DFT results

At the r2SCAN level, a P(Si)-H(i) pair in 4H-carborundum in P63mc (charge-state-specific ground-state geometry) (remark: the pair may not be bound; not checked against measurements) shows a relaxation volume at charge +2, Fermi level at the top of the valence band of 0.1 Å3, a relaxation volume in charge state +2 with the Fermi level at the conduction band minimum of 0.8 Å3, a strain derivative of the defect formation energy, dE_f/dε, for biaxial tension in the (001) plane, q = +2, E_F at the VBM of -60 meV/%, a rate of change of the formation energy with uniaxial-stress tensile strain along [100], q = +2, Fermi energy at the valence band edge, lowest value over orientations of -51 meV/% and a strain coefficient of the formation energy (tension positive) for uniaxial loading along [100] with free lateral relaxation, most positive over orientations, charge +2, Fermi level at E_V of -4 meV/%. At the DD-r²SCAN level, an Al(Hf)-Vac(O) pair in monoclinic hafnium(IV) oxide (charge-state-specific ground-state geometry) (remark: not checked against measurements) shows a relaxation volume ΔV_rel of the 0 charge state of -2.9 Å3. At the HSE06 level, an In(Si)-C(i) pair in diamond cubic elemental silicon in Fd-3m (charge-state-specific ground-state geometry) shows a relaxation volume at charge -1, Fermi level at the top of the valence band of 18.1 Å3, a relaxation volume in charge state -1 with the Fermi level at the conduction band minimum of 21.0 Å3, a lower bound over defect orientations of the formation energy change per unit tensile biaxial strain in the (001) plane, charge -1, Fermi level at VBM of -227 meV/%, a maximum dE_f/dε over defect orientations for biaxial tensile strain in the (001) plane, q = -1, E_F at the VBM of 35 meV/%, a rate of change of the formation energy with uniaxial-stress tensile strain along [110], q = -1, Fermi energy at the valence band edge, lowest value over orientations of -150 meV/% and a strain coefficient of the formation energy (tension positive) for uniaxial loading along [110] with free lateral relaxation, most positive over orientations, charge -1, Fermi level at E_V of 73 meV/%.